DFT results

When the (H_i + Y_Zr) complex in baddeleyite (ZrO2) (q = 0) is calculated with r2SCAN (remark: such values missed their lab check), the initial-state O 1s binding-energy shift from the perfect crystal (one atom 1.1 Å from the defect's centre) is 1.23 eV, the initial-state O 1s binding-energy shift from the perfect crystal (one atom 2.2 Å from the defect's centre, the lower in value of 2 sorts there) is -0.25 eV, the initial-state O 1s binding-energy shift from the perfect crystal (one atom 2.2 Å from the defect's centre, the higher in value of 2 sorts there) is -0.17 eV, the initial-state O 1s binding-energy shift from the perfect crystal (one atom 2.3 Å from the defect's centre) is -0.27 eV, the initial-state O 1s binding-energy shift from the perfect crystal (one atom 2.7 Å from the defect's centre) is -0.27 eV and the initial-state O 1s binding-energy shift from the perfect crystal (one atom 3.1 Å from the defect's centre, the lower in value of 2 sorts there) is -0.01 eV.
When the (Si_Hf + In_Hf) complex in m-HfO2 (q = -1) is calculated with r2SCAN (remark: such values missed their lab check), the initial-state O 1s binding-energy shift from the perfect crystal (one atom 1.3 Å from the defect's centre, the lower in value of 2 sorts there) is 0.15 eV, the initial-state O 1s binding-energy shift from the perfect crystal (one atom 1.3 Å from the defect's centre, the higher in value of 2 sorts there) is 0.30 eV, the initial-state O 1s binding-energy shift from the perfect crystal (one atom 2.4 Å from the defect's centre) is 0.36 eV, the initial-state O 1s binding-energy shift from the perfect crystal (one atom 2.5 Å from the defect's centre) is -0.17 eV, the initial-state O 1s binding-energy shift from the perfect crystal (one atom 2.6 Å from the defect's centre) is -0.38 eV and the initial-state O 1s binding-energy shift from the perfect crystal (one atom 2.9 Å from the defect's centre) is -0.39 eV.